Within r2SCAN+rVV10, BeMnGeTe4 (I-4, tetragonal) is found to have a shear modulus of 18 GPa and a Young's modulus of 45 GPa.

In experiments on Sb (amorphous, IV explosive), the formation enthalpy is 2.54 kcal/mol (298 K). Within r2SCAN+rVV10, Sb (P6_3mc, hexagonal) is found to have an energy of formation of 0.04 eV per atom.

RbWMo2S3 (Pm, monoclinic) was studied in r2SCAN+rVV10, where its shear modulus equals 24 GPa and its Young's modulus equals 60 GPa.

VW4S8Cl2 (P3m1, trigonal) was studied in r2SCAN+rVV10, where its energy above competing phases equals 70 meV/atom and its cohesive energy equals 5.40 eV/atom.

Within r2SCAN, LaMoN3 (R3c, rhombohedral) is found to have a density of 7.00 g/cm³, an energy above competing phases of -7 meV/atom and a cohesive energy of 5.88 eV/atom.

As measured, Fe2O(PO4) (Pnma) has a density of 4.18 g/cm³ (single crystal, direct density measurement). Fe2O(PO4) (C2/c, monoclinic) was studied in HSE06, where its density equals 4.13 g/cm³.

Rh2CuPb (Fm-3m, cubic) was studied in r2SCAN, where its volume equals 15.4 Å³ per atom.

Sr2FeIrO6 (C2/m, monoclinic) was studied in PBE+U, where its net moment equals 0.20 μB per atom.

Within the learned potential PET-MAD, at its own relaxed structure and not DFT's, Li2LaSiO4F (I4/mcm, tetragonal) is found to have a volume in a learned potential, at its own relaxed structure of 11.82 Å³ per atom, a formation energy in a learned potential, at its own relaxed structures of -3.159 eV per atom and an energy above rivals in a learned potential, at its own relaxed structures of 66 meV per atom.

Within r2SCAN, KTi2OTe2 (P4/mmm, tetragonal) is found to have a net moment of 0.00 μB per atom.

Within r2SCAN, LuMn5Bi6 (R3m, rhombohedral) is found to have a net moment of 1.66 μB per atom.

SrHF (P4/nmm) was studied in r2SCAN, where its density equals 3.74 g/cm³ and its cohesive energy equals 4.07 eV/atom.

Within rev-vdW-DF2, Ti2AgH2 (I4/mmm) is found to have a density of 6.23 g/cm³, an energy above competing phases of 80 meV/atom and a states at Fermi level of 0.71 per eV per atom.

MnAlC2 (P6_3/mmc, hexagonal) was studied in r2SCAN, where its largest atomic moment equals 1.40 μB, its magnetisation equals 0.00 T, its size of the spin polarisation at Fermi level equals 0.0 % and its lead of parallel spins over the best other order equals -80 meV per magnetic atom.

Within PBE, Ag2Sn2Se3 (R-3m) is found to have an energy of formation of -0.26 eV per atom.

Within r2SCAN, Gd3ONSe2 (C2/m, monoclinic) is found to have a calculated band gap of 2.23 eV.